Bi$_{3}$SbSeSTe$_{4}$, two-dimensional (2D) nanosheet; DFT (PBEsol) (remark: doubtful); E$_{vac}$ − E$_{CBM}$ 4.45 eV
Sc$_{2}$Ru$_{3}$Cu$_{3}$C$_{2}$ (scandium ruthenium copper carbide) in P-4m2; DFT (PBE); formation energy per atom -0.08 eV/atom
Sn$_{2}$O$_{3}$ (ditin trioxide) in Cmcm; rev-vdW-DF2; volume 14.4 Å³ per atom
Cd$_{2}$Sn$_{2}$S$_{3}$Se in P1, on the lattice of Pb2Sn2S3Se; DFT (PBEsol); orientationally averaged effective hole mass (harmonic average) 0.438 m_0
HfTi$_{2}$VO$_{8}$ (hafnium titanium vanadium oxide) in P2, +1% uniaxial strain along [010]; PET-OMat-S (machine-learned potential); volume 12.3 Å³ per atom
LaYO$_{3}$ (lanthanum yttriate) in P3m1; B3LYP; calculated bandgap energy 5.95 eV
ZrSiGe$_{2}$ in P-4m2; SevenNet-l3i5 (machine-learned potential) (remark: doubtful: it relaxed to a cell whose proportions differ from the given one's by over 8%); volume 24.1 Å³ per atom
In$_{2}$O$_{3}$ (diindium trioxide) in Pbcn; HSE06@PBE; calculated bandgap energy 2.42 eV [experiment: In2O3 (Ia-3): optical gap 3.75 eV (undoped)]